DFT results

Calculations on SrLiMnAs2 in I-4m2 with PET-OMat-S (machine-learned potential) yield a lowest optical phonon frequency at Γ (imaginary shown as negative) of 94.55 1/cm. Calculations on Al3PAs2 in Imm2 (external pressure of 3 GPa) with PBEsol yield a lowest optical phonon frequency at Γ (imaginary shown as negative) of 86.77 1/cm. With PET-OMAD-S (machine-learned potential), we obtain for Hf2ZrTi2N5 in Imm2 a lowest optical phonon frequency at Γ (imaginary shown as negative) of 124.2 1/cm. With PBEsol, we obtain for ZrN in P63/mmc a lowest optical phonon frequency at Γ (imaginary shown as negative) of 179.7 1/cm. Calculations on a sheet of SnO2 with r2SCAN yield a lowest optical phonon frequency at Γ (imaginary shown as negative) of 419.9 1/cm. With rVV10, we obtain for SnPBr in P3m1 a lowest optical phonon frequency at Γ (imaginary shown as negative) of 28.19 1/cm. With PBEsol, we obtain for GeSi2 in P3m1 (-2.4% biaxial strain in the (11-20) plane, other dimensions held) a lowest optical phonon frequency at Γ (imaginary shown as negative) of 65.00 1/cm. With PET-OMAD-S (machine-learned potential), we obtain for cupric selenide in P6_3mc a lowest optical phonon frequency at Γ (imaginary shown as negative) of 57.69 1/cm.